Formula & Case & Method & Remark & Result \\
\hline
TaF/Al-terminated Al$_3$Ta(110) with an F precoverage of 8.6 nm⁻² & lateral cell area: 1.4 nm² & rev-vdW-DF2 & the surface itself rearranges; the layer rearranges into a higher form than its reference, and a lower one may exist & adsorbate net charge from Bader charge analysis -0.61 e; adsorbate-induced work function change -0.27 eV; highest harmonic wavenumber of the adsorbate 630 1/cm \\
α-cristobalite SiO$_2$(101) with OSiMe3 and OH coverages of 2.4 and 2.4 nm⁻² & F atom (in C5H5F3O2; bonded to C; one of 3 alike) of reacted trifluoroacetylacetone (enol) (turned into C6H8F3O2 (with CH3 from the slab, on Si)), coverage 0.61 × 10¹⁴ cm⁻² & HSE06 ΔSCF on r2SCAN+rVV10 geometries & its lab check passed, but had no case like this; one of several forms of this termination; other products may be lower & F 1s binding energy (referenced to the vacuum level of the adsorbate-free surface, calibrated to one measured line) 692.63 eV \\
monoclinic zirconia & complex formed by a Mg substitutional on Zr and an Y substitutional on Zr, lowest-energy configuration for each charge state & HSE & the pair may not be bound; not checked against measurements & relaxation volume in charge state -3 with the Fermi level at the valence band maximum 7.7 Å^3; defect relaxation volume in charge state -3 at E$_F$ = E$_{CBM}$ 9.4 Å^3; strain derivative of the defect formation energy, dE_f/dε, for biaxial tension in the (001) plane, q = -3, E$_F$ at the VBM -240 meV/%; strain derivative of the defect formation energy under uniaxial tension along [100], charge state -3, Fermi level at the VBM -153 meV/% \\
Si3N4 on the polar faces of Al0.25Ga0.75N & N dangling bond (backed by two Si and one Ga) (charge +1; 1.4 Å into the amorphous Si3N4 from the interface at the metal face (0001) of Al0.25Ga0.75N; nearest its centre are N at 0.0 Å, N at 1.5 Å and Si at 1.9 Å) in a stack & PBEsol on HSE06 geometries & atoms' shifts narrowly missed their lab check; one small model of the interface & defect-induced initial-state N 1s CLS of a single atom at 3.2 Å from the centre of the defect 0.40 eV; defect-induced initial-state N 1s CLS of a single atom at 3.3 Å from the centre of the defect 0.37 eV \\
C-type yttrium oxide & complex formed by a Ca substitutional on Y and a Ge substitutional on Y, charge +2, spin 1, on the Y site with 6 O at a mean 2.28 Å and the Y site with 6 O at a mean 2.28 Å, about C1 symmetry & r2SCAN on HSE06 geometries & - & combined contribution of all calcium atoms to the net spin magnetisation 0.00 electrons; combined contribution of all germanium atoms to the net spin magnetisation -0.01 electrons; combined contribution of all oxygen atoms to the net spin magnetisation 2.06 electrons; combined contribution of all yttrium atoms to the net spin magnetisation -0.05 electrons \\
bare (110)-oriented tungsten surface & Cl atom (bonded to Ta, and to 2 W of the surface; one of 2 alike) of intact adsorbed TaCl5, coverage 0.88 × 10¹⁴ cm⁻² & RPBE ΔSCF on r2SCAN+rVV10 geometries & its lab check passed, but had no case like this; partly dissociated, with a bond stretched by over 18%; at best metastable, as a reacted form is lower & binding energy of the Cl 2p3/2 photoemission line (zero at the Fermi level, calibrated using one measured line) 199.19 eV \\
fully strained Al$_{0.25}$Ga$_{0.75}$N epilayer on GaN(0001) & N atom (bonded to 4 Ga at 1.94 to 1.96 Å; 3.2 Å from the defect's centre; 4.2 Å into the GaN from the interface at the Ga face (0001) of GaN) at an N vacancy (charge 0; spin moment 1 μB; 4.2 Å into the GaN from the interface at the Ga face (0001) of GaN) in a stack & HSE & one small model of the interface; the alloy is an ordered stand-in & IAO atomic charge of nitrogen in the electronic ground state -0.85 e \\
amorphous In-Zn oxide (In:Zn = 1:2) & Zn atom (bonded to 4 O; 3.77 Å from the defect) at interstitial H (charge +1; as a hydroxyl; nearest metals Zn at 2.3 Å, Zn at 2.4 Å, In at 2.5 Å, Zn at 2.5 Å and Zn at 2.6 Å) & r²SCAN & not checked against measurements; a learned potential made the glass; without the cell's charged background, about 0.2 eV higher per unit of positive charge; with the core hole its sign may differ & Zn 1s binding energy shift in the initial-state approximation, relative to the Zn mean in the pristine film 0.32 eV; Zn 1s binding energy shift without final-state effects, relative to the same atom in the absence of the defect 0.19 eV \\